Calculated properties

Calculations on hexagonal PdLaAs (P6₃/mmc, #194) with PBEsol yield a mean atomic volume of 21.6 A^3/atom. With r2SCAN, we obtain for orthorhombic ZnCdO₂ (Pmc2₁, #26) a bulk modulus B0 of 116 GPa. With r2SCAN with the coupling to phonons, we obtain for orthorhombic NbMgB₄ (Pmmm, #47) a linear specific heat coefficient γel (r2SCAN, incl. any SOC correction) of 3.04 mJ/(mol K²). With r2SCAN, we obtain for orthorhombic Zn₂SiO₄ (Pnma, #62) (remark: without LO-TO splitting) a highest phonon wavenumber at q = 0 (without LO–TO splitting) of 955 cm-1. With AMSET (r2SCAN's bands fitted to HSE06's, with spin-orbit coupling), we obtain for monoclinic GaSiO₂N (C2/m, #12) (temperature: 300, bands: hse06, carriers: electrons, doping: 19) an electron mobility at 300 K (AMSET) of 315 cm²/(V s), an electron mobility μe at 300 K along the second-highest-mobility axis (AMSET) of 299 cm²/(V s), a Fröhlich scattering fraction for electrons in the impurity-free crystal at 300 K of 84 %, an inverse electron lifetime due to polar phonons in the impurity-free crystal at 300 K of 12.1 per ps, an AMSET carrier mobility at an n-type doping level of 10¹⁹ cm⁻³ and T = 300 K of 126 cm²/(V s) and a σ (AMSET, ne = 10¹⁹ cm⁻³, T = 300 K) of 201 S/cm. With r2SCAN, we obtain for ZnWMoO6 (P42nm) a total magnetic moment per atom of 0.00 μB/atom. With PBEsol, we obtain for tetragonal Ni₃V₁₁Sc₂ (P4/mmm, #123) a mean atomic volume of 13.3 A^3/atom. With PBEsol, we obtain for tetragonal Al₅Ag₃Ac₂ (P4mm, #99) a mass density of 6.95 g/cm3, a formation energy ΔEcp relative to the most competing phases of 14 meV per atom and an electronic density of states at the Fermi level N(EF) of 0.45 per eV per atom. With r2SCAN, we obtain for PbTe2 (Pa-3) a total magnetic moment per atom of 0.00 μB/atom. Calculations on MgIr2Sn2 (Pmmn) with r2SCAN yield a ΔEf of -0.37 eV/atom. With r2SCAN+rVV10, we obtain for rhombohedral InBeAsTe (R3m, #160) a mean atomic volume of 25.5 A^3/atom. Calculations on trigonal ZrLiSe₂ (P-3m1, #164) with r2SCAN, from the optical spectrum yield a Drude plasma energy ħω_p of 4.01 eV.